MgS (P63/mmc), (10-13) slab; DFT (r2SCAN); surface energy γ: 0.8 J/m^2
HfC3 (P-3), (0001) surface; DFT (r2SCAN); surface energy γ: 0.1 J/m^2
La2W3O12 (C2/c), (11-1) surface; DFT (r2SCAN); surface energy γ: 0.5 J/m^2
Nb11VSi11B (Amm2), (110) slab; DFT (r2SCAN); surface energy γ: 1.7 J/m^2
TiSi (I41/amd), (112) slab; DFT (r2SCAN); surface energy γ: 1.6 J/m^2
Ca2Ni3O8 (C2/m), (110) slab, no spin; r2SCAN+U+rVV10; surface energy γ: 1.6 J/m^2
Na5WSbSe8 (C2), (010) slab; r2SCAN+rVV10; surface energy γ: 0.2 J/m^2
W2N (P63/mmc), (10-10) surface; DFT (r2SCAN); surface energy γ: 3.0 J/m^2
NbCoCuIn (F-43m), (110) slab; DFT (r2SCAN); surface energy γ: 1.8 J/m^2
Ba2GaTaO6 (P-3m1), (10-12) slab; DFT (r2SCAN); surface energy γ: 1.1 J/m^2
PdGe4O4 (F-43m), (331) surface; r2SCAN+rVV10; surface energy γ: 0.3 J/m^2
CuVO4 (Imma), (001) slab; r2SCAN+U+rVV10; surface energy γ: 0.3 J/m^2
ErPt2Al3 (P6/mmm), (22-41) slab; DFT (r2SCAN); surface energy γ: 1.6 J/m^2
Zn8Ga3CrO8N4 (P1), (100) surface; DFT (r2SCAN); surface energy γ: 1.2 J/m^2
CdAl2S4 (I-42m), (103) surface; r2SCAN+rVV10; surface energy γ: 0.7 J/m^2
L21 Co2HfAl, (111) slab; DFT (r2SCAN); surface energy γ: 2.7 J/m^2
LaNd3Ag4Cl16 (P-4), (120) slab; r2SCAN+rVV10; surface energy γ: 0.4 J/m^2
Zr4Fe3RuGe4 (P-42m), (102) slab; DFT (r2SCAN); surface energy γ: 2.0 J/m^2
PtOsP8F24 (R3m), (01-12) slab; r2SCAN+rVV10; surface energy γ: 0.1 J/m^2
CuCrO4 (P-1), (111) slab; r2SCAN+U+rVV10; surface energy γ: 0.5 J/m^2
Y6Pt7Ag (R-3), (14-50) slab; DFT (r2SCAN); surface energy γ: 1.2 J/m^2
Ti8N9 (I4/mmm), (110) slab; DFT (r2SCAN); surface energy γ: 1.2 J/m^2
BiTe3 (Cmcm), (150) slab; r2SCAN+D4 (remark: perhaps lowered by a distortion); surface energy γ: 0.2 J/m^2
Al2TiO5 (C2/c), (10-1) slab; DFT (r2SCAN) (remark: may be polar); surface energy γ: 2.2 J/m^2
SrCaHf2O6 (P42/nmc), (101) slab; r2SCAN+rVV10; surface energy γ: 1.7 J/m^2
LuPa3N4 (P4/nmm), (111) surface; DFT (r2SCAN); surface energy γ: 1.8 J/m^2
In23NbSb8S48 (Pm), (101) surface; DFT (r2SCAN) (remark: may be polar); surface energy γ: 0.1 J/m^2
RaPdSi (Pnma), (101) slab; DFT (r2SCAN); surface energy γ: 0.6 J/m^2
CdSe3I2 (P-1), (001) slab; DFT (r2SCAN); surface energy γ: 0.1 J/m^2
LaPdSe (P63/mmc), (10-13) slab; DFT-PBEsol; surface energy γ: 0.8 J/m^2
Rb2MoO4 (Pnma), (010) slab; DFT-PBEsol; surface energy γ: 0.2 J/m^2
Ca3GeO (R-3m), (10-11) slab; DFT (r2SCAN); surface energy γ: 1.0 J/m^2